DFT results

1. Si, Y_Si, charge 0, spin 1/2, about C1 symmetry, nucleus: Si with 4 Si at 2.34 to 2.36 Å, 5.27 Å from the atom with the most spin: PBEsol on HSE06 geometries (remark: sensitive to the k-mesh) net spin on the atom (in its Voronoi cell) 0.018 electrons
2. 4H-SiC (P63mc), Mg_Si, 4H polytype, charge +1, spin 3/2, on the quasi-cubic site of Si, about C3v symmetry, nucleus: Si with 4 C at 1.88 to 1.89 Å, 2.93 Å from the atom with the most spin: DD-PBE0 on HSE06 geometries net spin on the atom (in its Voronoi cell) -0.003 electrons
3. monoclinic HfO2 (P21/c), Ni_Hf, charge +2, spin 1, about C1 symmetry, nucleus: Hf with 7 O at 2.01 to 2.28 Å, 4.04 Å from the atom with the most spin: HSE06 (remark: a lower, rearranged state exists) net spin on the atom (in its Voronoi cell) -0.013 electrons, net s spin on the atom (in its PAW sphere) -0.001 electrons, net p spin on the atom (in its PAW sphere) -0.001 electrons, net d spin on the atom (in its PAW sphere) -0.012 electrons
4. zinc-blende Si0.5Ge0.5, V_Ge–V_Si center, an ordered alloy, charge -1, spin 1/2, about C1 symmetry, nucleus: Si with 3 Ge at 2.41 to 2.50 Å, 4.42 Å from the atom with the most spin: HSE06 (remark: the ground state is unsure; sensitive to the k-mesh) net spin on the atom (in its Voronoi cell) 0.052 electrons, net s spin on the atom (in its PAW sphere) 0.010 electrons, net p spin on the atom (in its PAW sphere) 0.016 electrons, net d spin on the atom (in its PAW sphere) -0.001 electrons